Simulation summary

amorphous SiO2 with 1.4 free OH per nm², etch step (*O)3SiF + H2O(g) → (*O)2SiF(OH) + *OH (H2O breaking the Si-O back bond), at the Si that starts bonded to F at 1.58, O at 1.63, O at 1.63 and O at 1.65 Å, whose 1.65 Å bond breaks, 1.45 nm² cell
functional: r2SCAN+rVV10
remark: one patch of a glass that a learned potential made; one site of one small amorphous model; the surface is metastable, as it has a lower form
Si-O distance at the transition state (a bond that the reaction forms): 1.73 Å
O-H distance at the transition state (a bond that the reaction forms): 1.62 Å
scissile O–H bond length in the transition structure: 1.01 angstrom
scissile Si–O bond length in the transition structure: 2.23 angstrom
lower-bound value of the transition structure's imaginary frequency: 385 cm^-1